DFT results

According to DFT (PBEsol), Bi2TaNbO8 (C2) has a m_e* of 1.29 m0.

At the DFT (r2SCAN) level, MgBe3O4 (Cm) shows a m_e* of 0.49 m0.

According to HSE06+D3(BJ), InAl2Te3 (C2/m) has a m_e* of 0.33 m0.

At the MS0 level, PbZn3Se2Te2 (Cm) shows a m_e* of 0.17 m0.

At the MS-B86bl level, PbB2HfSe6 (R-3) shows a m_e* of 0.39 m0.

According to r2SCAN+D3(BJ), ScZnAlO4 (Imma) has a m_e* of 0.40 m0.

At the DFT (r2SCAN) level, ordered Ga0.2Al0.8N (Imm2) (remark: doubtful) shows a m_e* of 0.38 m0.

At the MS0 level, Sr2Ca4TeSe5 (C2) (remark: doubtful) shows a m_e* of 0.40 m0.

According to DFT (r2SCAN), Cd4PbS3Te2 (R3m) has a m_e* of 0.21 m0.

At the vdW-DF3-opt2 level, Cs2MgC2O6 (R-3m) shows a m_e* of 0.81 m0.

According to DFT (PBEsol), AuBi3O6 (P2/m) (remark: doubtful: two programs disagree under PBEsol) has a m_e* of 1.11 m0.

According to LAK, TlMgBiBr6 (P312) has a m_e* of 1.02 m0.

According to GFN1-xTB (tight binding), PbSi7C8 (F-43m) has a m_e* of 0.47 m0.

According to DFT (PBEsol), Cd3Be4S6Se (R3m) has a m_e* of 0.24 m0.

At the MN15-L level, Mg2Sn2SSe3 (Pmm2) shows a m_e* of 0.27 m0.

According to r2SCAN+D3(BJ), Ba3Sn2O7 (Cmmm) has a m_e* of 0.32 m0.

According to DFT (r2SCAN), MgCdZn3O5 (Imm2) has a m_e* of 0.21 m0.

At the DFT (PBEsol) level, Ta5NbN10 (Amm2) (remark: doubtful) shows a m_e* of 0.39 m0.

According to mTASK, AgInGa4TeS3Se4 (Cm) has a m_e* of 0.28 m0.

According to TASK, Ca3NF3 (Pm-3m) has a m_e* of 0.71 m0.

At the DFT (PBEsol) level, RbKGaF5 (Pmmm) shows a m_e* of 0.58 m0.

According to DFT (r2SCAN), La2Al2TeSe3 (Pm) has a m_e* of 0.77 m0.

According to optB88-vdW, SnPtS4 (P-3m1) has a m_e* of 0.45 m0.

At the DFT (PBEsol) level, Pb7Se5Te2 (R-3m) (remark: doubtful) shows a m_e* of 0.13 m0.